DFT results

1. WZn (#11): r²SCAN+rVV10 (remark: doubtful: it includes the strain energy of another functional's geometry) ΔHf 0.18 eV atom⁻¹